compound; symmetry; theory; result
CaO12P3SbTi; R3c, no. 161; r²SCAN; mean electron mass 21.00 m_e
In3La6Rh; Pnnm, no. 58; r²SCAN; resistivity times mean free path along worst axis 40.4 ×10⁻¹⁶ Ω m²
Lu3Ni6Si2; Im-3m, no. 229; r²SCAN; electrons outside the atoms per formula unit 0.15
C10H20N4O3; P-1, no. 2; r²SCAN+rVV10; calculated band gap 4.34 eV
CdF7HfRb; Cmcm, no. 63; r²SCAN; "field gradient Vzz (Rb) -4.33 ×10²¹ V/m²; field gradient's asymmetry (Rb) 0.61; quadrupole coupling size (Rb) 14.0 MHz; highest NQR line (Rb) 7.42 MHz; field gradient Vzz (Cd) -4.55 ×10²¹ V/m²; field gradient's asymmetry (Cd) 0.98"
Remeika phase Ir4Sn13Sr3; -; r²SCAN; "mean Bader basin volume (Sr) 18.4 Å³; mean Bader basin volume (Ir) 24.8 Å³; mean Bader basin volume (Sn) 25.1 Å³"
KAgUTe3; Cmcm; r²SCAN+rVV10 shifted to the HSE06 gap; "refractive index at 589 nm (along a) 3.13; refractive index at 589 nm (along b) 2.80; refractive index at 589 nm (along c) 3.24"
F8H2NpTl; P-1, no. 2; HSE; calculated least direct gap 3.37 eV
AgCsI3K; P2_1/m, no. 11; r²SCAN+rVV10; "field gradient Vzz (Cs) -3.44 ×10²¹ V/m²; field gradient's asymmetry (Cs) 0.79; quadrupole coupling size (Cs) 0.285 MHz; highest NQR line (Cs) 0.057 MHz; field gradient Vzz (K) -0.29 ×10²¹ V/m²; field gradient's asymmetry (K) 0.66"
FeRu2V5; I4/mmm, no. 139; r²SCAN; energy of formation -0.26 eV/atom
PdVTe4; Cm; r²SCAN+rVV10; "elastic constant (C44) 16.5 GPa; elastic constant (C55) 9.4 GPa; elastic constant (C66) 25.2 GPa; elastic constant (C15) -4.4 GPa; elastic constant (C25) -3.3 GPa; elastic constant (C35) -14.0 GPa"
Au11Sr3; Immm, no. 71; r²SCAN; "shear modulus 20.9 GPa; Young's modulus 57.9 GPa; Poisson ratio 0.39; density 12.9 g/cm³; hydrostatic bulk modulus 85.6 GPa; universal anisotropy index 0.30"
CrMnO6Tl; C2, no. 5; HSE; "sizes of the largest moments within atomic spheres (Mn) 2.58 μB; sizes of the largest moments within atomic spheres (Cr) 1.05 μB"
AgCa2Pt3Si4; P-4m2, no. 115; r²SCAN; resistivity times mean free path along worst axis 41.1 ×10⁻¹⁶ Ω m²
BO3Sb; P2_1/c, no. 14; r²SCAN+rVV10; "energy above hull 34 meV/atom; cohesive energy 5.53 eV/atom; density 4.60 g/cm³; formation energy with spin-orbit coupling -1.989 eV/atom"
Pr2S5U; Pnma, no. 62; r²SCAN; "electron density of states mass 0.47 m_e; effective density of conduction states at 300 K 8e+18 per cm³; distance to the next conduction band of its spin 0.14 eV; distance to the conduction bottom of the other spin 0.31 eV; hole mass 3.2 m_e; hole density of states mass 2.5 m_e"
AlFe3; P2/m, no. 10; r²SCAN; "plasma frequency 5.67 eV; rms Fermi velocity 5.89 ×10⁵ m/s; resistivity times mean free path 10.5 ×10⁻¹⁶ Ω m²; lowest plasma frequency 5.39 eV; highest plasma frequency 5.82 eV; resistivity times mean free path along best axis 9.56 ×10⁻¹⁶ Ω m²"
C5H12CuN2O4; P-1, no. 2; r²SCAN+rVV10; "energy above hull 359 meV/atom; cohesive energy 4.10 eV/atom; density 1.92 g/cm³"
half-Heusler BiPtYb; -; r²SCAN+rVV10; "electrons per atom (filled shells, Yb 5d) 1.9; electrons per atom (filled shells, Yb 4f) 13.5; band centre from the Fermi level (filled shells, Yb 4f) -0.61 eV; electrons per atom (filled shells, Pt 5d) 9.1; band centre from the Fermi level (filled shells, Pt 5d) -3.02 eV; electrons per atom (filled shells, Bi 6s) 1.5"
Mn5(HAsO4)2(AsO4)2·10H2O; P-1, no. 2; r²SCAN+U; Curie Weiss temperature -27 K
BBaCuNdO5; P4bm, no. 100; r²SCAN; "electron density of states mass 1.8 m_e; effective density of conduction states at 300 K 6.1e+19 per cm³; distance to the next conduction band of its spin 3.48 eV; hole mass 0.60 m_e; hole density of states mass 2.4 m_e; effective density of valence states at 300 K 9.1e+19 per cm³"
C16H28N6O16U2; P-1, no. 2; r²SCAN+rVV10; "electrons per atom (filled shells, N 2p) 3.0; band centre from the valence band top (filled shells, N 2p) -6.18 eV; electrons per atom (filled shells, H 1s) 0.7; band centre from the valence band top (filled shells, H 1s) -5.36 eV; electrons per atom (filled shells, U 6d) 1.7; band centre from the valence band top (filled shells, U 6d) -4.05 eV"
BaFeO6Ru; P312, no. 149; r²SCAN+U; "field gradient Vzz (Ba) 1.85 ×10²¹ V/m²; field gradient's asymmetry (Ba) 0.00; quadrupole coupling size (Ba) 10.6 MHz; highest NQR line (Ba) 5.29 MHz; field gradient Vzz (Fe) -1.13 ×10²¹ V/m²; field gradient's asymmetry (Fe) 0.00"
FeF4; P212121; r²SCAN+U; "other spins edge below the valence band top 0.36 eV; other spins edge above the conduction band bottom 1.02 eV"